HSE06+D3(BJ) run on NbOBrI₂ (#5), neutral V_O, calculated in a cell of 30 atoms finished: theoretical largest eigenvalue gap in the neighborhood of the Fermi level = 0.793 eV, theoretical energy gap between occupied and unoccupied states = 0.583 eV, total magnetization of the cell = 2 μ_B
DD-RSH-CAM run on scheelite-type barium tungstate, Ir_W, substituted fraction x = 1/4 (remark: doubtful) finished: theoretical largest eigenvalue gap in the neighborhood of the Fermi level = 3.675 eV
DD-PBE0 run on ilmenite-type CuVO₃ (#148), Cd_V, substituted fraction x = 1/8 finished: theoretical largest eigenvalue gap in the neighborhood of the Fermi level = 0.362 eV, theoretical energy gap between occupied and unoccupied states = 0.193 eV, total magnetization of the cell = 3 μ_B, largest atomic spin magnetic moment = 0.439 μ_B
optPBE-vdW run on LaB₂C₆ (#191) finished: enthalpy of formation = -0.31 eV/atom
hybrid DFT (HSE06) run on distrontium cuprate (Sr₂CuO₃) (#71) finished: density of states within about 0.4 eV of the Fermi energy = 0.099 states/eV per atom
hybrid DFT (HSE06) run on CsSr₂Nb₃O₁₀ (#123), Ir_Nb (6-fold site), substituted fraction x = 1/6 (remark: doubtful) finished: theoretical largest eigenvalue gap in the neighborhood of the Fermi level = 1.327 eV
r2SCAN+D3(BJ) run on BiSb₃Se₄Te₂ (#8), 2D slab, 2-layer stack (remark: doubtful) finished: CBM depth below vacuum = 4.62 eV
DFT (r2SCAN) run on InGaAlAs₃ (#156), Sn_As (next to 1 Al and 3 Ga), substituted fraction x = 1/12 finished: a-axis lattice constant = 4.129 Å, lattice constant c = 10.23 Å, average distance from the impurity site to the 4 nearest atoms = 2.614 Å, relative change in mean atomic volume = 2.191 %
hybrid DFT (HSE06) run on Cd₂ZnTe₃ (#9) finished: enthalpy of formation = -0.59 eV/atom
DFT (r2SCAN) run on CdZnGe2As4 (I-4) finished: ρ = 5.412 g/cc, mean nearest-neighbour distance = 2.468 Å, a-axis lattice constant = 5.818 Å, lattice constant c = 11.29 Å, average distance between Ge and its 4 nearest neighbours = 2.447 Å
HISS run on SrHN (#63) finished: theoretical smallest direct gap = 2.995 eV, orientationally averaged effective hole mass (harmonic average) = 0.652 m₀
HISS run on AgZn₂AlSe₄ (100) surface (#121), t_film = 5.8 Å (remark: doubtful: it includes the strain energy of another functional's geometry) finished: surface energy σ = 0.61 J/m^2
PET-OMAD-S (machine-learned potential) run on Ca3Cu3AsPSb (P-62c) finished: enthalpy of formation = -0.74 eV/atom
DFT (PBEsol) run on CaPd3Au2 (R-3m), (0001) surface, 7.0 Å film finished: density of states within about 0.2 eV of the Fermi energy = 0.511 states/eV per atom
DFT (r2SCAN) run on ruthenium dinitride (RuN₂) (#58) finished: density of states within about 0.2 eV of the Fermi energy = 0.327 states/eV per atom
OFR2 run on LaAg₄Sn (#216) finished: density of states within about 0.4 eV of the Fermi energy = 0.504 states/eV per atom
DFT (PBEsol) run on Ag5InSn (P4/mmm), Ga substituting for Sn, 1 in 4 (remark: doubtful) finished: substitution energy E_sub = 0.13 eV
DFT (PBEsol) run on In4AlP2Sb3 (C2) (remark: doubtful: the gap is so narrow that the bands may be inverted) finished: electron effective mass m* = 0.03 m₀
hybrid DFT (HSE06) run on Cu2ZnSiSSe3 (Cm), (010) surface, 11.5 Å film finished: mean nearest-neighbour distance = 2.261 Å, slab thickness d between the centres of the outermost atoms = 11.81 Å, closest atom–atom distance = 2.151 Å
DFT (PBEsol) run on InFe₃Ir₄O₁₄ (#166) (remark: not the ground state) finished: incompressibility = 190 GPa
DFT (PBEsol) run on LaYP₂ (#123), neutral V_La, 32-atom supercell, referenced to the pure elements finished: E_form = 7.02 eV
hybrid DFT (HSE06) run on HfFe₄Pd (#216), neutral Hf_Fe, calculated in a cell of 24 atoms finished: density of states within about 0.4 eV of the Fermi energy = 0.489 states/eV per atom, spin polarisation of the electronic states near the Fermi level = -29.85 %, total magnetization of the cell = 38.18 μ_B, largest atomic spin magnetic moment = 3.052 μ_B
DFT (r2SCAN) run on Sr2AgGa (Amm2), (010) surface, 6.8 Å film finished: density of states within about 0.2 eV of the Fermi energy = 0.769 states/eV per atom
r2SCAN-L run on PtHg₄Cu₃ (#47) (remark: doubtful: it includes the strain energy of another functional's geometry) finished: enthalpy of formation = 0.22 eV/atom